Within optB88-vdW//r2SCAN+rVV10, the reaction HfCp(NMe2)3 → Hf(C5H5)(NMe2)2* + NMe2* (HfCp(NMe2)3 = (cyclopentadienyl)tris(dimethylamido)hafnium) at a full inhibitor layer of 2,2,6,6-tetramethyl-3,5-heptanedione (enol) (bound by Hthd → C11H19O2* + ½ H2; 1.3 per nm²) on clean Cu(111) (1.48 nm² cell) (remark: not checked against measurements; an unconfirmed saddle; the inhibitors move aside, over an unknown barrier) is found to have a transition-state energy (relative to the separated reactants) of 0.98 eV, an activation barrier (from the adsorbed state) of 2.21 eV and a shift of the transition-state energy by the inhibitor (inhibited less uninhibited surface, each at its best site) of 1.37 eV.
Within ωB97M-V//ωB97X-D3(BJ), the gas-phase reaction HfCp2Cl2 + Si(NH2)4 → Hf(NHSi(NH2)3)CpCl2 + CpH (second reactant: a molecular model of an amino group; surface modeled: silicon nitride) (remark: not checked against measurements; another of the model's groups binds in the highest saddle, which may lie too low) is found to have an activation enthalpy at 298 K (from separated reactants, singlet path) of 72.2 kJ/mol.
the gas-phase reaction Ir(acac)(chd) → Ir(acac) + chd (acac: acetylacetonato, chd: 1,3-cyclohexadiene) was studied in a collision-limit estimate on ωB97M(2)//PBE0-D3(BJ) (remark: not checked against measurements), where its log10 of an upper bound on the high-pressure rate constant in s⁻¹ (200 °C) equals -28.1, its log10 of an upper bound on the high-pressure rate constant in s⁻¹ (300 °C) equals -19.7 and its log10 of an upper bound on the high-pressure rate constant in s⁻¹ (400 °C) equals -13.8.
thermal ALD of Ru on Ru(0001) from Ru(dmbd)(CO)3, then N2H4 (doses: 10 Pa for 2 s then 100 Pa for 10 s, with 5 s purges, dmbd: 2,3-dimethylbutadiene) was studied in a mean-field microkinetic model on r2SCAN+rVV10//rev-vdW-DF2 (worse than guessing on published processes) (remark: this model missed its lab check; the model has no sink for the precursor's carbon, so any that stays limits growth; no sign that the precursor is stable), where its highest temperature of the ALD window (scanned from 50 to 400 °C) equals 400 °C.
CH3 on Al/Sc-terminated Al3Sc(111) at an initial Al adatom coverage of 13.8 × 10¹⁴ cm⁻² (1.16 nm² cell) was studied in RPBE//rev-vdW-DF2 (remark: the same calculation in rev-vdW-DF2 missed its lab check on clean surfaces), where its adsorption energy (negative if bound) equals -1.61 eV and its change in adsorption energy from the clean surface (positive if weaker) equals 0.04 eV.
Within rev-vdW-DF2, Rh(CH2CHCH2)(CO) adsorbed on Si-terminated MnP-type RhSi(011) (axes b < a < c) (remark: this method missed its lab check) is found to have a formation energy (against Rh(s), CH4(g), H2O(g) and H2(g)) of 3.17 eV.
Within PBEsol, wz-AlN:Ca,Ge with 25% Ca and 25% Ge as percentages of all cation sites (stress-free, one quasi-random Al24Ca12Ge12N48 cell, single domain) (remark: not checked against measurements) is found to have a piezoelectric constant e33 of 1.42 C/m², a piezoelectric constant e31 of -0.55 C/m², a piezoelectric constant e15 of -0.31 C/m² and a piezoelectric constant e31,f of a clamped film of -1.16 C/m².
Within HSE06 on r2SCAN geometries, an In atom (bonded to 5 O at 2.09 to 2.21 Å) in amorphous In-Ga-Zn oxide (In:Ga:Zn = 2:1:1) (defect-free, quenched sample 7) (remark: such values missed their lab check, which had only other elements; a learned potential made the glass; the sign means little, as η is near 1) is found to have a quadrupole coupling C_Q of ¹¹⁵In of -96 MHz.
Within harmonic transition-state theory on rev-vdW-DF2, decomposition of adsorbed CCHCHC to adsorbed CHCHC and adsorbed atomic carbon on the Ir(111) surface (remark: this method missed its lab check on barriers) is found to have a log10 of the forward rate constant in s⁻¹ (200 °C) of -3.9, a log10 of the forward rate constant in s⁻¹ (300 °C) of -0.9, a log10 of the forward rate constant in s⁻¹ (400 °C) of 1.2 and a log10 of the backward rate constant in s⁻¹ (300 °C, per site at unit coverages) of 3.2.
Al_{Si}–F_{O} in α-quartz SiO2 (space group P3221) (charge -1, spin 1/2, about C1 symmetry, nucleus: O with 2 Si at 1.61 to 1.65 Å, 1.65 Å from the atom with the most spin) was studied in HSE06 (remark: this charge is never the stable one), where its principal ¹⁷O hyperfine value (smallest in size) equals -65.3 MHz, its principal ¹⁷O hyperfine value (middle in size) equals -67.0 MHz, its principal ¹⁷O hyperfine value (largest in size) equals -117 MHz and its core-polarization part of the isotropic ¹⁷O hyperfine coupling equals 12.4 MHz.
Within ωB97M-V//ωB97X-D3(BJ), the breakup of the free Mo(N2)⁺ cation into a neutral Mo atom and the fragment ion N2⁺ (remark: not checked against measurements; unsure, as CCSD(T) disagrees) is found to have a dissociation energy at 0 K of 9.66 eV.
Within r²SCAN, vacancy-compensated Ga-doped Pca2₁ Hf0.5Zr0.5O2, Ga on 6.25% of cation sites and vacancies on 1.56% of O sites ((001) film at +2% biaxial strain, one quasi-random Hf15Zr15Ga2O63 cell) (remark: not checked against measurements) is found to have a lattice constant a of 5.369 Å, a lattice constant b of 5.139 Å and a lattice constant c of 5.021 Å.
the surface dissociation step HCN* + * → CN* + H* on N/Ti-terminated TiN(100) was studied in harmonic transition-state theory on optB88-vdW//rev-vdW-DF2 (remark: the same calculation in rev-vdW-DF2 missed its lab check on barriers), where its log10 of the forward rate constant in s⁻¹ (200 °C) equals 6.4, its log10 of the forward rate constant in s⁻¹ (300 °C) equals 7.8, its log10 of the forward rate constant in s⁻¹ (400 °C) equals 8.8, its log10 of the backward rate constant in s⁻¹ (300 °C, per site at unit coverages) equals 5.5 and its log10 of the reaction probability per collision from the gas (300 °C) equals -2.7.
an isolated Ba⁰–Hf⁰ atom pair (lowest electronic state found, relative to the separate atoms) was studied in scalar-relativistic CCSD(T) (remark: not checked against measurements; lacks spin-orbit coupling, which matters here), where its interaction energy (1.8 Å apart) equals 13.53 eV, its interaction energy (2 Å apart) equals 5.840 eV, its interaction energy (2.2 Å apart) equals 2.230 eV, its interaction energy (2.4 Å apart) equals 0.716 eV and its interaction energy (2.6 Å apart) equals 0.216 eV.
Ge on In's site next to N on O's site in bixbyite In2O3 (space group Ia-3) (charge +3, spin 1/2, on the In site with 6 O at a mean 2.19 Å, about C1 symmetry, nucleus: In with 5 O at 2.09 to 2.17 Å, 3.03 Å from the atom with the most spin) was studied in r2SCAN on HSE06 geometries, where its quadrupole coupling eQVzz/h of ¹¹⁵In equals 310 MHz and its net spin on the atom (in its Voronoi cell) equals 0.004 electrons.
adsorbed SiOC(CH3)(CHC(CH3)(O)) on Mo(321) was studied in optB88-vdW//rev-vdW-DF2 (remark: the same calculation in rev-vdW-DF2 missed its lab check), where its formation energy (against CH4(g), H2O(g), SiH4(g) and H2(g)) equals 0.84 eV.